We ran DFT (r2SCAN) on an O atom (bonded to 2 In and 1 Zn; 2.61 Å from the defect) at interstitial H (charge -1; as a hydroxyl; nearest metals Zn at 2.4 Å, In at 2.5 Å, Zn at 2.5 Å, Zn at 2.9 Å and Ga at 3.1 Å) in low-density amorphous InGaZnO$_4$ (4.75 g/cm³) (remark: such values missed their lab check; a learned potential made the glass; metals trap two of the electrons, and in HSE06 such forms are almost never as stable as charge +1) and found that its quadrupole coupling C_Q of ¹⁷O is 6.33 MHz and its field-gradient asymmetry η is 0.51.
When the reaction O-H* + HfCl4 → O-HfCl3* + HCl on α-cristobalite SiO2(101) with 4.9 single silanols per nm² (1.63 nm² cell) is calculated with r2SCAN+rVV10, the H-Cl distance at the transition state (a bond that the reaction forms) is 1.52 Å, the Hf-O distance at the transition state (a bond that the reaction forms) is 1.90 Å, the O-H distance at the transition state (a bond that the reaction breaks) is 1.25 Å, the Hf-Cl distance at the transition state (a bond that the reaction breaks) is 2.61 Å, the lower bound on the transition state's imaginary frequency is 117 cm-1 and the zero-point correction to the transition-state energy (relative to the separated reactants) is -0.09 eV.